{"formula": "a-InGaZnO (In:Ga:Zn = 3:2:1)", "case": "O atom (bonded to 2 Ga and 1 Zn; 2.82 Å from the defect) at interstitial H (charge +1; as a hydroxyl; nearest metals Ga at 2.5 Å, In at 2.6 Å, In at 2.8 Å, In at 3.1 Å and In at 3.3 Å)", "xc": "HSE06 on r²SCAN geometries", "remark": "such values missed their lab check; a learned potential made the glass", "¹⁷O quadrupole coupling constant (C_Q) [MHz]": 5.87}
{"formula": "reaction Hf(N(CH3)2)4(g) + 1/3 Si3H8(g) → HfSi(s) + 4 CH3NCH2(g) + 10/3 H2(g)", "xc": "optB88-vdW//rev-vdW-DF2", "remark": "this method missed its lab check, putting depositions too far uphill", "electronic energy of reaction [eV]": 5.11, "ΔG_rxn (200 °C, each gas at 1 bar) [eV]": 0.64, "ΔG_rxn (300 °C, each gas at 1 bar) [eV]": -0.14, "ΔG_rxn (400 °C, each gas at 1 bar) [eV]": -0.93}
{"formula": "B/P co-doped amorphous silica (3 B and 2 P per 14 Si, Si28B6P4O75 supercell)", "case": "reaction P-O + HBr → P-Br + H-O of one molecule with one P-O bond, at one 1.56 Å bond picked as typical, with the attacked P bonded to 4 O, and the leaving O to 1 P and 1 Si at an angle of 143° to the bond", "xc": "r²SCAN on r²SCAN+rVV10 geometries", "remark": "the same calculation in r2SCAN+rVV10 missed its lab check on reaction energies; the glass is a bond-switching model; other bonds change too; includes a lasting rearrangement of the glass", "reaction energy ΔE referenced to the isolated molecule and the bare glass, negative if favorable [eV]": 1.41}
{"formula": "pseudomorphic Si0.5Ge0.5 on Si(001)", "case": "Ge atom (bonded to 2 Si at 2.42 Å and 1 Ge at 2.52 Å; 2.1 Å from the defect's centre; 0.8 Å into the Si0.5Ge0.5 from the interface) at a Ge vacancy (charge -1; spin moment 1 μB; 2.1 Å into the Si0.5Ge0.5 from the interface) in a stack", "xc": "PBEsol ΔSCF on HSE06 geometries", "remark": "atoms' shifts narrowly missed their lab check; one small model of the interface; the mean of any spin-split line", "Ge 2p BE shift (reference: mean line position inside defect-free Si0.5Ge0.5) [eV]": -0.74}
{"formula": "the reaction I2* → 2 I* on Si-terminated MnP-type RhSi(011) (axes b < a < c) precovered with 8.8 Cl per nm²", "case": "1.58 nm² cell", "xc": "harmonic transition-state theory on optB88-vdW//rev-vdW-DF2", "remark": "the same calculation in rev-vdW-DF2 missed its lab check on clean surfaces' barriers; the saddle has no imaginary mode on a rigid slab", "log10(k_f/s⁻¹) at 200 °C": 5.8, "log10(k_f/s⁻¹) at 300 °C": 6.9, "log10(k_f/s⁻¹) at 400 °C": 7.7, "lg(k_rev/s⁻¹) at 300 °C, site-normalised, unit coverages": -2.4}
{"formula": "baddeleyite-type hafnium(IV) oxide", "case": "magnesium–titanium complex (Mg_Hf–Ti_Hf), net spin 0 μB at charge 0 and 1 μB at charge -1, in a metastable form at charge -1", "xc": "HISS", "remark": "one charge is never the lowest (negative U); the host also self-traps holes; such barriers missed their lab check, and real ones can be far lower", "classical barrier to hole trapping by the defect in charge state -1, from configuration-coordinate curves [eV]": 1.76, "Marcus activation energy for hole capture by the defect in charge state -1 [eV]": 1.41}
{"formula": "monoclinic (P21/c) Hf0.5Zr0.5O2 with Gd on 6.25% of the cation sites, Si on 3.12% of the cation sites and compensating vacancies on 1.56% of the O sites", "case": "stress-free, one quasi-random Zr15Hf14Gd2SiO63 cell", "xc": "r²SCAN", "remark": "not checked against measurements", "average ion-clamped dielectric constant ε_∞": 4.57}
{"formula": "β-gallium sesquioxide", "case": "lithium–silicon complex (Li_Ga–Si_Ga), charge 0, at a 4-fold site of Ga, C1 symmetry, local vibrational mode: the 2nd highest of 3, mainly a stretch of O-Si", "xc": "RPBE at r²SCAN's lattice", "remark": "its lab check passed, but had no case like this", "harm. freq. [cm^-1]": 849}
{"formula": "C on Si's site with added F near the interface of nitrided SiO2 on the polar faces of 4H-SiC", "case": "0.7 Å into the 4H-SiC from interface 1, the Si face, (0001), of 4H-SiC against nitrided SiO2", "xc": "r²SCAN", "remark": "one site in one model; a metastable level in HSE06; the same calculation in HSE06 missed its lab check", "Fermi level above the 4H-SiC VBM at which charge states +3 and +2 have equal formation energy [eV]": 0.97, "Fermi level above the 4H-SiC VBM at which charge states +1 and 0 have equal formation energy [eV]": 1.19, "Fermi level above the 4H-SiC VBM at which charge states 0 and -1 have equal formation energy [eV]": 1.07}
{"formula": "normal spinel magnesium aluminium oxide", "case": "phosphorus at the oxygen position (P_O)", "xc": "HSE06", "distance between P and its nearest neighbor Al in the -1 charge state [angstrom]": 2.22, "P displacement from the ideal lattice site, charge state -1 [angstrom]": 0.38}
{"formula": "the reaction SiCl2I* → SiClI* + Cl* on Si-terminated Mo5Si3(110)", "xc": "rev-vdW-DF2", "remark": "this method missed its lab check; further bonds break past the saddle", "forward activation barrier from the adsorbed reactant [eV]": 0.14}
{"formula": "HfZrO4 (hafnium zirconate)", "sg": "Pc, monoclinic", "case": "silicon–silicon complex (Si_Hf–Si_Hf), an ordered alloy, in its lowest form at each charge", "xc": "HSE06", "remark": "not checked against measurements", "lowest principal elastic dipole moment at charge 0 (positive sign: defect expands the lattice) [eV]": -28.0, "median of the three elastic dipole tensor eigenvalues for the defect with charge 0 (positive when the crystal tends to expand) [eV]": -16.1, "P_1 in the 0 charge state (elastic dipole principal values ordered P_1 ≥ P_2 ≥ P_3, positive for dilatation of the crystal) [eV]": 7.8}